First-principles data

At the PBEsol+SOC level, the (111) surface of TbB$_6$ in Pm$\bar{3}$m, No. 221 (7.1 Å thick film) shows a surface energy σ of 1.8 J m-2.
According to r2SCAN, the (100) surface of Ca$_3$PdZn$_8$ in C2/m, No. 12 (8.7 Å thick film) has a surface energy σ of 0.9 J m-2.
According to r²SCAN+rVV10, the (110) surface of Ba$_2$Zr$_3$O$_8$ in C2/m, No. 12 (5.7 Å thick film) has a surface energy σ of 1.0 J m-2.
At the PBEsol level, the (10$\bar{1}$1) surface of Pt$_3$Ag$_2$ in R$\bar{3}$m, No. 166 (4.8 Å thick film) shows a surface energy σ of 1.8 J m-2.
According to r2SCAN, the (101) surface of Rb$_2$VCl$_4$Br$_2$ in I4/mmm, No. 139 (11.5 Å thick film) has a surface energy σ of 0.0 J m-2.
According to PET-OMat-S (machine-learned potential), the (010) surface of CaAuInGa in Cmc2$_1$, No. 36 (10.5 Å thick film) has a surface energy σ of 0.6 J m-2.
At the r2SCAN level, the (001) surface of Ag$_2$Te$_3$ in Immm, No. 71 (14.9 Å thick film) shows a surface energy σ of 0.2 J m-2.
At the MACE-MPA-0 (machine-learned potential) level, the (010) surface of CuHg$_2$InSe$_4$ in Cm, No. 8 (6.3 Å thick film) shows a surface energy σ of 0.2 J m-2.
At the PET-OMat-S (machine-learned potential) level, the (110) surface of Ir$_4$CoAl$_5$ in P4/mmm, No. 123 (6.3 Å thick film) shows a surface energy σ of 2.0 J m-2.
At the LDA level, the (110) surface of TaMn in Pm-3m (10.7 Å film) (remark: doubtful: it includes the strain energy of another functional's geometry) shows a surface energy σ of 3.3 J m-2.
According to r2SCAN, the (001) surface of Sc$_4$OsCl$_4$ in C2/c, No. 15 (12.1 Å thick film) has a surface energy σ of 1.2 J m-2.
According to r²SCAN+rVV10, the (0001) surface of PtNi2Sn4 in R-3m (8.9 Å film) (remark: doubtful: it includes the strain energy of another functional's geometry) has a surface energy σ of 1.1 J m-2.
According to SevenNet-0 (machine-learned potential), the (10$\bar{1}$1) surface of AlB2-type VB$_2$ (3.9 Å thick film) has a surface energy σ of 2.6 J m-2.
At the vdW-DF level, the (100) surface of Ti$_2$W$_2$CN in I$\bar{4}$m2, No. 119 (8.4 Å thick film) (remark: doubtful: it includes the strain energy of another functional's geometry) shows a surface energy σ of 2.0 J m-2.
At the PBEsol level, the (010) surface of Sr2CaIr in Pnma (4.8 Å film) shows a surface energy σ of 0.5 J m-2.
According to PET-MAD-S 1.6 (machine-learned potential), the (001) surface of Zr$_2$ZnN in Cmcm, No. 63 (4.4 Å thick film) has a surface energy σ of 1.7 J m-2.
At the r²SCAN+D3(BJ) level, the (10-11) surface of MgHfO3 in R-3 (8.7 Å film) shows a surface energy σ of 1.9 J m-2.
According to LDA, the (11$\bar{2}$0) surface of CuGeAsSe in R3m, No. 160 (7.9 Å thick film) (remark: doubtful: it includes the strain energy of another functional's geometry) has a surface energy σ of 0.7 J m-2.
At the r2SCAN level, the (100) surface of Ta$_8$W in I4/mmm, No. 139 (14.7 Å thick film) shows a surface energy σ of 2.7 J m-2.
At the HSE06 level, the (010) surface of LuSeO3F in P21/m (3.4 Å film) shows a surface energy σ of 0.6 J m-2.
At the PBEsol level, the (100) surface of Hg2Zn3S2Te3 in Imm2 (8.4 Å film) shows a surface energy σ of 0.2 J m-2.
At the r2SCAN level, the (100) surface of LaFeIrSi$_2$ in I$\bar{4}$m2, No. 119 (6.1 Å thick film) shows a surface energy σ of 1.7 J m-2.
According to vdW-DF3-opt2, the (10-10) surface of In2Au2Sn in P-3m1 (11.9 Å film) (remark: doubtful: it includes the strain energy of another functional's geometry) has a surface energy σ of 0.8 J m-2.
At the MACE-MPA-0 (machine-learned potential) level, the (101) surface of Ba3Y2O6 in I4/mmm (12.8 Å film) shows a surface energy σ of 0.5 J m-2.